Calculated properties

At the r²SCAN level, La₂PbSnO₆ in R3 shows a computed max. energy gap near EF of 3.114 eV and a computed E_LUMO − E_HOMO of 3.114 eV.

According to MACE-MPA-0 (machine-learned potential), Mo2AlC in R3m has an average volume per atom of 13.3 Å³ per atom.

According to GGA-PBEsol, Co substituting for Cr (Co_{Cr}) (4-fold site) in Ca₂Cr₂O₅ in Cm (1 out of 8) (remark: not the ground state; doubtful: it relaxed to a cell whose proportions differ from the given one's by over 8%) has a density of electronic states g(E) within roughly 0.4 eV on either side of the Fermi level of 0.386 states/eV per atom, a spin polarisation in the vicinity of the Fermi level of 62.33 %, a net spin magnetic moment per cell of 22.99 Bohr magnetons and a largest local magnetic moment (spin contribution) of 2.343 Bohr magnetons.

According to vdW-DF-cx, a (010)-oriented slab of BaSr₂FeO₅ (slab thickness of about 12 Å, indexed in the ordered cell, O atoms nearest the surface replaced with S) has a largest local magnetic moment (spin contribution) of 3.362 Bohr magnetons.

According to r²SCAN, the UPdIn(10-10) surface in P-62m (slab thickness = 6.2 Å) has a work function φ of 3.08 eV.

According to PBEsol+DMFT, the CaMnRhP₂(100) surface in I-4m2 (slab thickness = 7.9 Å) has a maximum long-time d-shell magnetic moment in the paramagnetic phase of 2.805 Bohr magnetons and a largest instantaneous d-electron local moment of 3.095 Bohr magnetons.

According to HSE, HfZr2TiO8 in C2/m has a computed max. energy gap near EF of 4.100 eV and a computed E_LUMO − E_HOMO of 4.100 eV.

At the GGA-PBEsol level, the (110) surface of BaLa3 in P4/mmm (10.5 Å film) shows a computed band gap of 0.00 eV.

At the r²SCAN level, a neutral S vacancy (V_{S}) (site 3 of 4) in Cd₆ZnS₇ in I-4m2 (supercell size: 28 atoms) shows a computed max. energy gap near EF of 1.423 eV and a computed E_LUMO − E_HOMO of 1.423 eV.

According to r²SCAN, Cu substituting for Ni (Cu_{Ni}) (9-fold site) in MgScNi in P31m (1 out of 9) has a unit cell dimension a of 6.994 Å, a lattice constant c of 3.749 Å, a ⟨dNN⟩ (dopant site, 9-fold coordination) of 2.822 Å and a lattice volume change on a per-atom basis of 0.772 %.

According to r²SCAN, the Ni₂AgIn₂(11-20) surface in P3m1 (slab thickness = 8.6 Å) has a ⟨dNN⟩ of 2.568 Å, a vertical distance between the film's topmost and bottommost nuclei of 6.878 Å and a shortest interatomic distance of 2.506 Å.

At the rev-vdW-DF2 level, Sn₂SiGeS₄Se₄ in P-1 shows a computed band gap of 0.00 eV.

At the r2SCAN+rVV10 level, Pd₅Ni in C2/m shows a density of electronic states g(E) within roughly 0.4 eV on either side of the Fermi level of 1.084 states/eV per atom, a spin polarisation in the vicinity of the Fermi level of -40.93 % and a largest local magnetic moment (spin contribution) of 1.256 Bohr magnetons.

At the GGA-PBEsol level, NiSi₂ in I4/mmm (-0.75% biaxial strain in the (001) plane) shows a density of electronic states g(E) within roughly 0.4 eV on either side of the Fermi level of 0.288 states/eV per atom.

According to DFT-LDA, a neutral Al vacancy (site 2 of 2) in Ga2Al4P3Sb3 in P-4m2 (24-atom cell, from the pure elements) (remark: doubtful: it includes the strain energy of another functional's geometry) has an energy of formation of 3.16 eV.

According to GGA-PBEsol, Sr₃In₂Sn₂ in Immm has an average volume per atom of 33.0 Å³ per atom.